Q: What does PBEsol ΔSCF on r2SCAN+rVV10 geometries give for a surface Ti atom (bonded to 5 N, and to N of the adsorbate; level with the adsorbate-free surface's top heavy atom; one of 3 alike) beside reacted Sn(NMe2)4 (split into C6H18N3Sn (on Ti) and C2H6N (on Ti)) on bare (100) face of TiN (surface coverage 0.86 nm⁻²) (remark: its lab check passed, but had no case like this; other products may be lower)?
A: The Ti 2p3/2 chemical shift referenced to the substrate's own Ti 2p3/2 line is 0.27 eV.

Task: estimate the r2SCAN ΔSCF on r2SCAN+rVV10 geometries result for a surface Ti atom (bonded to 7 Si, and to O and C of the adsorbate; level with the adsorbate-free surface's top heavy atom; one of 2 alike) beside intact adsorbed W(CO)6 on pristine (001) facet of C54-type TiSi2 (surface coverage 0.64 nm⁻²) (remark: its lab check passed, but had no case like this; the thin slab distorts; the surface is metastable, as it has a lower form; at best metastable, as a reacted form is lower).
Answer: Ti 2p3/2 chemical shift referenced to the substrate's own Ti 2p3/2 line 0.67 eV, initial-state contribution to the substrate-referenced titanium 2p3/2 binding-energy shift 0.85 eV and core-hole screening contribution to the Ti 2p3/2 BE shift relative to the substrate signal -0.18 eV